Computed values

MACE-MPA-0+D3(BJ) (machine-learned potential) predicts that the point defect Vac_As^0 (site 2 of 6) in triclinic ordered In0.5Ga0.5As (P1, triclinic) (24 atoms per supercell, pure elements as reference) has an E_f of 2.22 eV.

PBE+D3(BJ) predicts that a 2D form of monoclinic ordered WSe1.5S0.5 (Cm, monoclinic) (layer count 1) (remark: doubtful) has an electron affinity (EA) of 3.37 eV.

PBEsol gives the (11-20) surface of Li4AuCuSb2 (R3m) (9.0 Å film) a ⟨dNN⟩ of 2.619 Å, an extent of the slab's atomic coordinates along the surface normal of 7.682 Å and a closest atom–atom distance of 2.536 Å.

PBEsol gives the (11-20) facet of ferroelectric lithium metaniobate (7.7-Å-thick slab) a specific surface energy of 1.23 J/m2.